Simulation summary

[r2SCAN+rVV10//rev-vdW-DF2] cyclic adsorbate cyclo[CH2CH2CH2CHCH] on a Ru(0001) slab (remark: the same calculation in rev-vdW-DF2 missed its lab check): ΔE_ads (negative for stable adsorption) = -1.85 eV, formation energy referenced to gas-phase CH4 and H2 = 3.58 eV
[RPBE-D3//r2SCAN+rVV10] HCl on hydroxylated bixbyite In2O3(111) with 3.4 bridging OH per nm², associative (non-dissociative) adsorption at 0.56 nm⁻² (remark: not checked against measurements; at best metastable, as a reacted form is lower in r2SCAN+rVV10): binding energy to the surface (negative if bound) = -0.24 eV
[RPBE//rev-vdW-DF2] CH3Cl on the Si/Ti-terminated (0001) surface of Ti5Si3 (remark: the same calculation in rev-vdW-DF2 missed its lab check; the program warned about an electronic state; some starts fell apart, so it may be short-lived): ΔE_ads (negative for stable adsorption) = -0.20 eV, formation energy relative to CH4(g), HCl(g) and H2(g) = 0.74 eV
[ωB97M-V//r2SCAN+rVV10] PH3 on hydroxylated bixbyite Y2O3(111) with 3.1 bridging OH per nm², associative (non-dissociative) adsorption at 0.52 nm⁻² (remark: not checked against measurements): binding energy to the surface (negative if bound) = -0.48 eV
[rev-vdW-DF2//r2SCAN+rVV10] SiMe3(NEt2) adsorbed on amorphous Si3N4 with 4.3 NH2 and 4.3 NH per nm², associative (non-dissociative) adsorption at 0.86 nm⁻² (remark: not checked against measurements; one small patch, and a learned potential made the glass; the surface is metastable, as it has a lower form): binding energy to the surface (negative if bound) = -0.71 eV
[RPA@PBEsol//r2SCAN+rVV10] Me3Al on the unpassivated Al(111) surface, associative (non-dissociative) adsorption at 0.91 nm⁻² (remark: not checked against measurements; counts from the monomer, though the vapour can be largely dimers): binding energy to the surface (negative if bound) = -0.31 eV
[RPA@PBEsol//r2SCAN+rVV10] AlMe3 adsorbed on bare wurtzite ZnO(10-10), associative (non-dissociative) adsorption at 0.75 nm⁻² (remark: not checked against measurements; counts from the monomer, though the vapour can be largely dimers; at best metastable, as a reacted form is lower in r2SCAN+rVV10): binding energy to the surface (negative if bound) = -2.16 eV
[r2SCAN+rVV10] SiH2(NHtBu)2 adsorbed on bare AlN(10-10), associative (non-dissociative) adsorption at 0.59 nm⁻² (remark: not checked against measurements; partly dissociated, with a bond stretched by over 18%): binding energy to the surface (negative if bound) = -4.54 eV